Calculated properties

Q: What does r²SCAN give for B2F10HYb (P2_1/m, monoclinic)?
A: The H 1s orbital occupancy per atom is 0.3, the occupied H 1s band center relative to the valence band maximum is -6.54 eV, the F 2p orbital occupancy per atom is 5.5 and the occupied F 2p band center relative to the valence band maximum is -2.95 eV.